Simulation summary

DFT (PBE) gives a neutral lead-site vacancy (next to 4 C) in Pb4C3Ge [P-4m2] (32 atoms/cell) (remark: doubtful) a density of states within about 0.4 eV of the Fermi level of 0.238 states/eV per atom.
DFT (PBEsol) gives sodium chromite [C2/m] a lattice constant a of 5.049 Å, a lattice constant b of 2.983 Å and a lattice constant c of 5.608 Å.